Compound  Space group  System  Theory  Remark  Result
gas-phase dissociative ionization e⁻ + InMe2F → InMeF + CH3⁺ + 2 e⁻  -  -  PBE0-D3(BJ)//ωB97X-D3(BJ)  not checked against measurements  thermodynamic threshold (T = 0 K) 12.55 eV
N on O's site in amorphous Ga-Zn oxide (Ga:Zn = 1:2)  -  at an O site originally bonded to Zn at 1.96 Å, Zn at 1.97 Å, Zn at 1.99 Å, Zn at 2.00 Å, Fermi level at the conduction band minimum, against ½N2 and ½O2  hybrid DFT (HSE06)  a learned potential made the glass; not checked against measurements, and a related check on crystals missed; one site in one model  E_form, charge state +1 6.77 eV; E_form, charge state -1 3.76 eV
ytterbium-doped ZrO2, antipolar orthorhombic phase (Pbca), 18.8% of cation sites doped, 4.69% of oxygen sites vacant as compensation  -  no applied stress, one SQS realization with cell contents Zr26Yb6O61  r2SCAN+rVV10  a more distorted form of the stress-free antipolar phase is lower  V/N_cation 34.33 Å3
aqueous cleavage of the Si-O bond of Si(OH)3-OSO2OH (a cluster model of SiO2 in sulfuric acid) by OH⁻  -  3 extra explicit H2O, [etchant] = 1 M, associative pathway  ωB97M-V/C-PCM//B3LYP-D4  this method missed its lab check  Gibbs free energy barrier at 25 °C (largest rise from the reactants or any preceding minimum) 49.2 kJ mol⁻¹; lg(k/s⁻¹) per bond from Eyring theory at 25 °C and c(etchant) = 1 mol/L 4.2
the gas-phase dissociative ionization e⁻ + Si(O)H → SiH + O⁺ + 2 e⁻  -  -  CCSD(T)//ωB97X-D3(BJ)  not checked against measurements  thermodynamic threshold (T = 0 K) 19.46 eV
MnCl2(10-14)  -  reaction Mn* + 2 Cl* + CO(g) → Mn vacancy + MnCl2(CO)(g) at a top Mn atom (originally bonded to 5 Cl), 1.58 nm² cell  ωB97M-V//r2SCAN+rVV10  not checked against measurements  overall reaction energy per removed atom 2.76 eV
non-crystalline InGaZnO4  -  O atom (bonded to 1 In, 1 Ga and 2 Zn; 3.43 Å from the defect) at an O vacancy (charge +2; the missing O was bonded to 1 Ga and 3 Zn; nearest metals Zn at 2.1 Å, Zn at 2.6 Å, Zn at 2.7 Å, Ga at 2.9 Å and In at 3.5 Å)  LAK on r2SCAN geometries  such values missed their lab check; a learned potential made the glass  ¹⁷O quadrupole coupling constant (C_Q) 1.76 MHz
LuRh3B2  P6/mmm, #191  -  DFT (r2SCAN)  not checked against measurements  total EPC strength λ 0.883; λtr along the a axis 0.765; transport electron-phonon coupling constant λtr along c 1.10; logarithmically averaged phonon energy ħω_log 11.1 meV
near-surface outward diffusion of atomic F in the Si-terminated NiSi2(111) slab  -  2.0 F atoms/nm², from the most stable subsurface site within 2.58 Å of the surface to the most stable surface site  rev-vdW-DF2 + harmonic transition-state theory  not checked against measurements; a whole plane shifted sideways, so it may depend on the slab's size; a lower route may have been missed  log₁₀[k(200 °C)/s⁻¹] 4.8; log₁₀[k(300 °C)/s⁻¹] 6.2; log₁₀[k(400 °C)/s⁻¹] 7.2
hydroxylated α-cristobalite SiO2(101) (single silanols, 4.9 OH/nm²)  -  C atom (in C4H12NO3Si; bonded to 2 H, O and N) of the adsorbed product of the step O-SiMe2(NMe2)* + O3 → O-SiMe2(NMeCH2-OOOH)* (earlier: SiMe2(NMe2)2 binds at O-H and loses NMe2 as HNMe2), adsorbate coverage of 0.61 per nm²  r2SCAN+rVV10  the product may have lower forms  shortest C–H bond 1.09 Å; max. C-H bond distance 1.10 Å; d(C–O) 1.41 Å; d(C–N) 1.46 Å; height relative to the topmost heavy atom of the surface before adsorption 2.9 Å
HfO2:Ba (3.12 cat%) in the monoclinic P21/c phase with compensating V_O on 1.56% of sites  -  no applied stress, one SQS realization with cell contents Hf31BaO63  HSE06 on r2SCAN+rVV10 geometries  not checked against measurements  calculated band gap (counting any defect levels) 5.66 eV
adsorbed Re cluster of size n = 3 on Si(111) whose top Si atoms each carry one H  -  lowest-energy configuration found, surface reaction allowed  DFT-PBEsol  the same calculation in r2SCAN+rVV10 missed its lab check; it reacts with the surface, and a lower structure may well be missing  binding energy per atom relative to isolated adatoms (positive = bound) 0.43 eV; energy per atom relative to the bulk metal 2.44 eV; mean adsorption energy per atom relative to free atoms (positive = exothermic) 6.35 eV
clean Mo(110)  -  reaction MoCp2H2 → C10H11Mo* + H* (by C-H scission; MoCp2H2 = bis(cyclopentadienyl)dihydridomolybdenum) at a full inhibitor layer of acetylacetone (enol) (bound by Hacac → C5H7O2* + ½ H2; 3.3 per nm²), 1.54 nm² supercell  r2SCAN+rVV10  -  partial charge of the reacting C atom at the transition state from Bader analysis -0.28 e; partial charge of the reacting H atom at the transition state from Bader analysis -0.07 e
COOH(ads) → CO2(ads) + H(ads) on the Ru(10-11) surface  -  -  RPBE//rev-vdW-DF2  not checked against measurements  ΔE_rxn (species adsorbed separately) -0.18 eV
monoclinic HfO2  P21/c  interstitial O, net spin 1 μB at charge -1 and 0 μB at charge -2  HISS  one charge is never the lowest (negative U); such barriers missed their lab check, and real ones can be far lower  classical electron trapping barrier from configuration-coordinate potential energy curves, defect charge -1 before capture 0.41 eV; Marcus barrier for electron capture in charge state -1 0.56 eV
an O vacancy near the interface of Al2O3 on 4H-SiC(0001)  -  0.8 Å into the amorphous Al2O3 from interface 1, the Si face, (0001), of 4H-SiC against Al2O3, at a site bonded to 1 Al + 1 Si  HISS  one site in one model; includes a wider rearrangement of the stack; a lower structure may be missing; the same calculation in HSE06 missed its lab check  +2/0 CTL referenced to the 4H-SiC VBM 1.49 eV
amorphous Si3N4 functionalized with NH2 (4.3/nm²) and NH (4.3/nm²)  -  etch step (*N)3Si(NH2) + HF(g) → (*N)3SiF + NH3(g) (HF replacing NH2), scission of the 1.72 Å bond at the Si with starting Si-N bonds of 1.72, 1.75, 1.77 and 1.77 Å, in-plane cell area 1.16 nm²  transition-state theory on HSE06-D3(BJ)//r2SCAN+rVV10 with a ωB97M-V cluster correction  r2SCAN+rVV10 missed its lab check on barriers; its edge-sharing tetrahedra may be unusually reactive; one patch of a glass that a learned potential made; one site of one small amorphous model; the surface is metastable, as it has a lower form  log10 of the rate of passage through the TS in s⁻¹ per free site from the gas-phase reactant at 1 Torr and 250 °C -0.4; log10 of the rate of passage through the TS in s⁻¹ per free site from the gas-phase reactant at 1 Torr and 600 °C 0.6; log10 of the rate constant in s⁻¹ for reaction from the adsorbed state at 25 °C -6.0; log10 of the rate constant in s⁻¹ for reaction from the adsorbed state at 250 °C 1.8; log10 of the rate constant in s⁻¹ for reaction from the adsorbed state at 600 °C 6.0
a-Al2O3 between two TiN(001) contacts  -  mean line of the regular Al atoms 3 to 5.5 Å from the metal in the amorphous Al2O3 in a stack  PBEsol on r2SCAN geometries  one small model of the interface; the stack has a lower, rebuilt form; the frozen core made Al's shifts 12% off in test molecules  RMS deviation of per-atom initial-state Al 2p shifts from their mean 0.40 eV
reaction AlH3(N(CH3)3)* → AlH3* + N(CH3)3* on Al/Ni-terminated NiAl(110) precovered with 3.2 CH2CHCH2 per nm²  -  surface cell area 0.94 nm²  optB88-vdW//rev-vdW-DF2  the same calculation in rev-vdW-DF2 missed its lab check on clean surfaces' barriers; only an estimate, as no saddle converged  barrier height from the adsorbed reactant to the transition state 0.44 eV; Ea,app (from the gas-phase reactant) -1.00 eV
the gas-phase ion-pair formation e⁻ + ZrCl4(OH2) → ZrCl4⁻ + H2O⁺ + e⁻  -  -  B2GP-PLYP-D3(BJ)//ωB97X-D3(BJ)  not checked against measurements  thermodynamic threshold (T = 0 K) 11.58 eV
first TS of the aqueous GeCl(OH)2-OGeH3 + HF reaction (Ge-O bond breaking, cluster model of GeO2)  -  3 further explicit waters, etchant at 1 mol/L, associative path; at this point: Ge-F forms and 2 H transfers  ωB97M-V/SMD//B3LYP-D4  -  Wiberg index of the scissile Ge–O bond to the leaving group 0.77; intrinsic atomic orbital (IAO) charge on the Ge center 1.60 e; charge of the departing O atom in the intrinsic atomic orbital basis -0.91 e; WBI of the forming Ge–F bond 0.15
gaseous RuBr2  -  name: ruthenium dibromide  ωB97X-D3(BJ)  -  energy of zero-point vibrations 0.040 eV
hydroxylated wurtzite ZnO(10-10), with 3.0 terminal OH, 3.0 bridging OH and 3.0 H2O per nm²  -  surface O atom (bonded to 2 H and Zn; donating 2 H bonds to O; level with the surface's top heavy atom; one of 4 alike)  r2SCAN ΔSCF on r2SCAN+rVV10 geometries  -  O 1s BE (vs. E_vac, one-point calibration to experiment) 537.30 eV; XPS chemical shift of O 1s from the substrate component 2.34 eV; initial-state part of BE(O 1s) − BE(substrate O 1s) 0.64 eV; final-state component of the O 1s CLS (referenced to the substrate line) 1.70 eV
W_Mo + H adatom pair in a suspended 2H-MoSe2 monolayer  -  -  hybrid DFT (HSE06)  -  stable charge state, max. 1 e; q_min (stable charge states) -1 e